First-principles data

4H-SiC (P63mc), C on Si's site next to a vacancy of Si, 4H polytype, charge -3, spin 1/2, on the hexagonal site of Si and the quasi-cubic site of Si, about Cs symmetry, nucleus: Si with 4 C at 1.87 to 1.89 Å, 4.64 Å from the atom with the most spin, mean of 2 alike | hybrid DFT (HSE06) | local spin population from Voronoi analysis 0.007 electrons | site-projected net spin of s character (PAW sphere) 0.001 electrons | p-orbital spin population in the atom's PAW sphere 0.004 electrons | d contribution to the site's PAW-sphere spin magnetisation 0.001 electrons
monoclinic HfO₂, Taᵢ, charge +2, spin 1/2, about C1 symmetry, nucleus: Hf with 7 O at 2.05 to 2.25 Å, 3.83 Å from the atom with the most spin | PBEsol on HSE06 geometries | local spin population from Voronoi analysis 0.003 electrons
wurtzite ZnO, Au_Zn, charge +2, spin 1/2, about Cs symmetry, nucleus: Au with 5 O at 2.01 to 2.31 Å, part of the defect, 2.31 Å from the atom with the most spin | PBEsol on HSE06 geometries | local spin population from Voronoi analysis 0.149 electrons
beta-Si₃N₄, Mg_Si, charge 0, spin 1, about Cs symmetry, nucleus: Si with 4 N at 1.72 to 1.73 Å, 4.12 Å from the atom with the most spin, mean of 3 alike | hybrid DFT (HSE06) | local spin population from Voronoi analysis 0.000 electrons | site-projected net spin of s character (PAW sphere) -0.003 electrons | p-orbital spin population in the atom's PAW sphere -0.008 electrons | d contribution to the site's PAW-sphere spin magnetisation 0.006 electrons
diamond cubic Si (Fd3̄m, No. 227), S_Si, charge +1, spin 1/2, about C3v symmetry, nucleus: Si with 4 Si at 2.36 to 2.37 Å, 8.06 Å from the atom with the most spin, mean of 3 alike | r2SCAN on HSE06 geometries | local spin population from Voronoi analysis 0.005 electrons
α-quartz SiO₂, Tc_Si, charge +2, spin 1/2, about C2 symmetry, nucleus: Si with 4 O at 1.58 to 1.73 Å, 3.26 Å from the atom with the most spin, mean of 2 alike | hybrid DFT (HSE06) | local spin population from Voronoi analysis 0.004 electrons | site-projected net spin of s character (PAW sphere) 0.001 electrons | p-orbital spin population in the atom's PAW sphere 0.003 electrons | d contribution to the site's PAW-sphere spin magnetisation 0.001 electrons
diamond-cubic Ge (Fd-3m), N on Ge's site, at the measured lattice, charge 0, spin 1/2, about C3v symmetry, nucleus: Ge with 4 Ge at 2.44 to 2.49 Å, 2.49 Å from the atom with the most spin, mean of 6 alike | PBEsol on HSE06 geometries (remark: probably depends on the cell's size; sensitive to the k-mesh) | local spin population from Voronoi analysis 0.017 electrons
hexagonal GaN, Vac_N–Fe_Ga complex, charge +1, spin 5/2, about Cs symmetry, nucleus: Fe with 3 N at 1.93 to 1.94 Å, part of the defect and with the most spin | PBEsol on HSE06 geometries | local spin population from Voronoi analysis 3.744 electrons
cubic InP (F4̄3m, No. 216), Vac_P, charge +2, spin 1/2, about C3v symmetry, nucleus: In with 4 P at 2.55 to 2.59 Å, 3.99 Å from the atom with the most spin, mean of 3 alike | r2SCAN on HSE06 geometries (remark: this charge is never the stable one) | local spin population from Voronoi analysis 0.004 electrons